First-principles data

| crystal | symmetry | method | computed G0W0 band gap without excitonic effects [eV] |
|---|---|---|---|
| molybdic anhydride | P6_3/m, hexagonal | G0W0@r²SCAN, before the exciton | 4.95 |
| Na2TeO3 | P21/c | G0W0@r²SCAN, before the exciton | 5.44 |
| Ca4F7 | Immm | G0W0@r²SCAN, before the exciton | 2.76 |
| CNOF5 | P1, triclinic | G0W0@r²SCAN, before the exciton | 9.37 |